Simulation summary

According to GAM, Li2TlSbO4 [I-42m, no. 121] (remark: doubtful) has a hole effective mass (harmonic mean over directions) of 1.956 m0. According to r2SCAN meta-GGA, Na3SH [Pm-3m, no. 221] has a hole effective mass (harmonic mean over directions) of 1.459 m0. According to PBEsol+D3(BJ), In3TeS2 [C2/m] has a hole effective mass (harmonic mean over directions) of 0.185 m0 and an energy relative to the composition-weighted average of InTe and InS in their R-3m forms of 14.84 meV per atom. At the GGA-PBEsol level, Na2GeBrCl3 [Amm2, no. 38] shows a hole effective mass (harmonic mean over directions) of 1.620 m0, a VRH shear modulus G of 9.73 GPa, a Hill-averaged Young's modulus of 24.48 GPa, a frequency of the highest optical mode at Γ in the computed cell of 215.9 cm-1, a Poisson's ratio (Hill) of 0.258 and a longitudinal sound speed in the polycrystalline material of 3.261 km s⁻¹. At the GGA-PBEsol level, BaMoO4 [Cmcm, no. 63] (remark: doubtful) shows a hole effective mass (harmonic mean over directions) of 5.862 m0. At the AM05 level, In2BiSbS6 [Pmn21] (remark: doubtful) shows a hole effective mass (harmonic mean over directions) of 1.256 m0. According to EV93, ordered Ba0.5Sr0.5In2O4 [P-31m, no. 162] (remark: doubtful) has a hole effective mass (harmonic mean over directions) of 3.432 m0. At the DFT-LDA level, Ga2Se2S [Cm] shows a hole effective mass (harmonic mean over directions) of 0.613 m0 and an energy relative to the composition-weighted average of Ga2S3 and Ga2Se3 in their Cmc21 forms of 12.62 meV per atom. At the DFT-LDA level, ordered Rb1.5K0.5O [P-4m2, no. 115] shows a hole effective mass (harmonic mean over directions) of 2.710 m0. At the r2SCAN meta-GGA level, Ba2MgO2Cl2 [C2/m, no. 12] shows a hole effective mass (harmonic mean over directions) of 2.355 m0. At the LMBJ level, Ca2PdH4 [I4/mmm, no. 139] shows a hole effective mass (harmonic mean over directions) of 0.997 m0. At the GGA-PBEsol level, ZnPb4S2Te3 [R3m] (remark: doubtful: the gap is so narrow that the bands may be inverted) shows a hole effective mass (harmonic mean over directions) of 0.755 m0. At the GGA-PBEsol level, AgZnAsO4 [I-4, no. 82] (remark: doubtful) shows a hole effective mass (harmonic mean over directions) of 2.152 m0. At the r2SCAN meta-GGA level, Ga2Al3As4Sb [R3m] shows a hole effective mass (harmonic mean over directions) of 0.260 m0. At the r2SCAN meta-GGA level, Cs3KRb2Au3F3 [Cm, no. 8] (remark: doubtful) shows a hole effective mass (harmonic mean over directions) of 1.161 m0. According to rVV10, BiPSe2I2 [Pm] has a hole effective mass (harmonic mean over directions) of 0.855 m0. According to GGA-PBEsol, ScHfNO2 [I212121, no. 24] has a hole effective mass (harmonic mean over directions) of 0.951 m0, a VRH shear modulus G of 95.87 GPa, a Hill-averaged Young's modulus of 248.8 GPa, a Poisson's ratio (Hill) of 0.298 and a longitudinal sound speed in the polycrystalline material of 6.692 km s⁻¹. At the r2SCAN+rVV10 level, Sn2TiO4 [P-3m1, no. 164] shows a hole effective mass (harmonic mean over directions) of 1.469 m0. At the DFT-LDA level, Hg3As2Cl2 [P-1] shows a hole effective mass (harmonic mean over directions) of 0.211 m0. According to GGA-PBEsol, ordered Sn0.2Si0.8C [R3m, no. 160] has a hole effective mass (harmonic mean over directions) of 0.589 m0, a VRH shear modulus G of 151.2 GPa, a Hill-averaged Young's modulus of 361.4 GPa, an elastic stiffness c11 of 425.5 GPa and an elastic stiffness c12 of 93.45 GPa. At the MS-B86bl level, ordered Sr0.5Ca0.5Ag2S2 [C2/m, no. 12] shows a hole effective mass (harmonic mean over directions) of 0.459 m0. At the SOGGA11 level, ScIn2AuO6 [P-1, no. 2] (remark: doubtful) shows a hole effective mass (harmonic mean over directions) of 1.884 m0. At the r2SCAN+D3(BJ) level, FrLuTe2 [P63/mmc, no. 194] shows a hole effective mass (harmonic mean over directions) of 0.406 m0. At the r2SCAN meta-GGA level, ordered LiIn0.5Al0.5Se2 [I-4, no. 82] shows a hole effective mass (harmonic mean over directions) of 0.659 m0 and a frequency of the highest optical mode at Γ in the computed cell of 361.9 cm-1.